B3LYP-D4/C-PCM with 12 explicit outer waters predicts that [Bi(C$_2$H$_4$NO$_2$)$_2$(H$_2$O)$_4$]⁺(aq) (square antiprismatic, singlet, ligand bound by 2 amine N and 2 carboxyl O; ligand, in any protonation state: glycinate) has a mean bond length from Bi to the ligand's carboxyl O of 2.361 Å, a mean bond length from Bi to the ligand's amine N of 2.494 Å, a mean bond length from Bi to water of 2.681 Å, a number of hydrogen bonds donated to the outer waters of 7 and a number of hydrogen bonds accepted from the outer waters of 5.